Q: What does r2SCAN+rVV10 give for SiMe2Cl2 adsorbed on α-cristobalite SiO2(101) with 2.4 OSiMe3 and 2.4 OH per nm² (coverage 0.61 per nm², intact) (remark: one of several forms of this termination)?
A: The q_ads (Bader, net) is 0.00 e and the vacuum level shift ΔE_vac due to adsorption is 0.03 eV.

Q: What does r2SCAN+rVV10 give for ZnCl2 adsorbed on bare β-Ga2O3(010) (coverage 0.73 per nm², intact) (remark: the surface is metastable, as it has a lower form; at best metastable, as a reacted form is lower in r2SCAN+rVV10)?
A: The q_ads (Bader, net) is 0.07 e and the vacuum level shift ΔE_vac due to adsorption is -0.01 eV.

Q: What does rev-vdW-DF2 give for CCC on Si-terminated NiSi2(111)?
A: The total net Bader charge summed over the adsorbate atoms is -2.27 e, the work function change upon adsorption at one adsorbate per 1.15 nm² is 0.45 eV and the highest harmonic vibrational frequency of the adsorbate is 1760 cm⁻¹.

Task: estimate the rev-vdW-DF2 result for Ta(N(CH3)2)5(NH) adsorbed on N-terminated ε-TaN(10-11).
Answer: total net Bader charge summed over the adsorbate atoms -1.16 e, work function change upon adsorption at one adsorbate per 1.96 nm² -0.72 eV and highest harmonic vibrational frequency of the adsorbate 3267 cm⁻¹

Q: What does r2SCAN+rVV10 give for InMe3 adsorbed on diamond(100)-(2×1), with one H on each dimer atom (coverage 0.99 per nm², intact)?
A: The q_ads (Bader, net) is -0.01 e and the vacuum level shift ΔE_vac due to adsorption is 0.09 eV.

Task: estimate the rev-vdW-DF2 result for Al(Me-amd) adsorbed on Ni(111) (Me-amd: N,N'-dimethylacetamidinate).
Answer: total net Bader charge summed over the adsorbate atoms 1.16 e, work function change upon adsorption at one adsorbate per 0.85 nm² -1.92 eV and highest harmonic vibrational frequency of the adsorbate 3053 cm⁻¹

Task: estimate the rev-vdW-DF2 result for Al(acac)Cl adsorbed on Al-terminated RuAl(100) (acac: acetylacetonate).
Answer: total net Bader charge summed over the adsorbate atoms -1.19 e, work function change upon adsorption at one adsorbate per 1.07 nm² 0.44 eV and highest harmonic vibrational frequency of the adsorbate 3054 cm⁻¹

Task: estimate the rev-vdW-DF2 result for CCN on Si-terminated NbSi2(10-12) (remark: the surface itself rearranges).
Answer: total net Bader charge summed over the adsorbate atoms -2.86 e, work function change upon adsorption at one adsorbate per 1.53 nm² -0.12 eV and highest harmonic vibrational frequency of the adsorbate 1277 cm⁻¹

Q: What does r2SCAN+rVV10 give for XeF2 adsorbate on Si(111) with a complete Si–H termination layer (coverage 0.87 per nm², intact) (remark: at best metastable, as a reacted form is lower in r2SCAN+rVV10)?
A: The q_ads (Bader, net) is -0.03 e and the vacuum level shift ΔE_vac due to adsorption is 0.01 eV.

Q: What does rev-vdW-DF2 give for surface-bound Ta(CH3CH(CH2)CH3)(CH3)3Cl on Al3Ta(110) with aluminum termination (remark: some starts fell apart, so it may be short-lived)?
A: The total net Bader charge summed over the adsorbate atoms is -1.80 e, the work function change upon adsorption at one adsorbate per 1.4 nm² is -0.30 eV and the highest harmonic vibrational frequency of the adsorbate is 3012 cm⁻¹.

Task: estimate the r2SCAN+rVV10 result for HfCl4 adsorbed on fluorinated α-Al2O3(0001), with 5.1 terminal F and 5.1 bridging F per nm² (coverage 0.73 per nm², intact).
Answer: q_ads (Bader, net) 0.02 e and vacuum level shift ΔE_vac due to adsorption -0.56 eV

Q: What does rev-vdW-DF2 give for cyclo-CCHCH2CHCHCHCHCH adsorbed on Cu(111)?
A: The total net Bader charge summed over the adsorbate atoms is -0.62 e, the work function change upon adsorption at one adsorbate per 0.9 nm² is -0.96 eV and the highest harmonic vibrational frequency of the adsorbate is 3043 cm⁻¹.

Q: What does r2SCAN+rVV10 give for H2S adsorbed on the bare a-InGaZnO4 surface (a = amorphous) (coverage 0.86 per nm², intact) (remark: one small patch, and a learned potential made the glass; at best metastable, as a reacted form is lower in r2SCAN+rVV10)?
A: The q_ads (Bader, net) is 0.10 e and the vacuum level shift ΔE_vac due to adsorption is -0.14 eV.

Q: What does r2SCAN+rVV10 give for EtOH adsorbed on bare C54-TiSi2(001) (coverage 0.64 per nm², intact) (remark: the thin slab distorts; the surface is metastable, as it has a lower form)?
A: The q_ads (Bader, net) is -0.01 e and the ΔWF on adsorption is -0.60 eV.

Q: What does r2SCAN+rVV10 give for ClF3/wz-ZnO(10-10), hydroxylated (terminal OH: 3.0 nm⁻², bridging OH: 3.0 nm⁻², H2O: 3.0 nm⁻²) (coverage 0.75 per nm², intact) (remark: partly dissociated, with a bond stretched by over 18%; at best metastable, as a reacted form is lower in r2SCAN+rVV10; a bond of the surface opens)?
A: The q_ads (Bader, net) is -0.47 e and the vacuum level shift ΔE_vac due to adsorption is 0.74 eV.

Q: What does r2SCAN+rVV10 give for HNMe2 adsorbed on fluorinated anatase TiO2(101), with 5.2 terminal F and 5.2 bridging F per nm² (coverage 0.86 per nm², intact)?
A: The q_ads (Bader, net) is 0.25 e and the vacuum level shift ΔE_vac due to adsorption is -1.19 eV.

Q: What does rev-vdW-DF2 give for adsorbed P atom on Al3Sc(111) with mixed Al–Sc termination?
A: The total net Bader charge summed over the adsorbate atoms is -1.88 e, the work function change upon adsorption at one adsorbate per 1.16 nm² is -0.05 eV and the highest harmonic vibrational frequency of the adsorbate is 244 cm⁻¹.

Q: What does r2SCAN+rVV10 give for tBuCOOH adsorbed on hydroxylated monoclinic ZrO2(-111), with 4.5 bridging OH per nm² (coverage 0.75 per nm², intact) (remark: at best metastable, as a reacted form is lower in r2SCAN+rVV10)?
A: The q_ads (Bader, net) is -0.03 e and the vacuum level shift ΔE_vac due to adsorption is -0.37 eV.

Task: estimate the rev-vdW-DF2 result for SiCl4 on the Si-terminated tetragonal MoSi2(112) surface at an initial N coverage of 7.3 atoms/nm² (1.24 nm² cell) (remark: the surface itself rearranges; the layer has a lower arrangement that the search missed; may include a further rebuilding of the surface).
Answer: total net Bader charge summed over the adsorbate atoms -0.01 e, adsorption-induced work function shift Δφ -0.05 eV and highest harmonic vibrational frequency of the adsorbate 587 cm⁻¹

Q: What does rev-vdW-DF2 give for CH2CHCH2/CoSi(100) with mixed Co/Si termination?
A: The total net Bader charge summed over the adsorbate atoms is -0.68 e, the work function change upon adsorption at one adsorbate per 1.17 nm² is -0.30 eV and the highest harmonic vibrational frequency of the adsorbate is 3109 cm⁻¹.

Q: What does r2SCAN+rVV10 give for TiCl4 on Pt(111) bearing a (2×2) quarter layer of O at fcc sites (coverage 0.94 per nm², intact) (remark: the program warned about an electronic state; a bond of the surface opens)?
A: The q_ads (Bader, net) is 0.15 e and the ΔWF on adsorption is 0.24 eV.

Q: What does r2SCAN+rVV10 give for AlCl3 adsorbed on a freestanding MoS2 monolayer with one S vacancy per 16 top-layer S sites (coverage 0.72 per nm², intact)?
A: The q_ads (Bader, net) is 0.01 e and the vacuum level shift ΔE_vac due to adsorption is 0.67 eV.

Task: estimate the rev-vdW-DF2 result for CH2CCCH adsorbed on Rh(211).
Answer: total net Bader charge summed over the adsorbate atoms -0.52 e, work function change upon adsorption at one adsorbate per 1.07 nm² -0.36 eV and highest harmonic vibrational frequency of the adsorbate 3041 cm⁻¹

Task: estimate the rev-vdW-DF2 result for atomic H adsorbed on Mo(110) precovered with 14.3 Si per nm² (1.75 nm² cell) (remark: the surface itself rearranges).
Answer: total net Bader charge summed over the adsorbate atoms -0.61 e, adsorption-induced work function shift Δφ 0.03 eV and highest harmonic vibrational frequency of the adsorbate 2019 cm⁻¹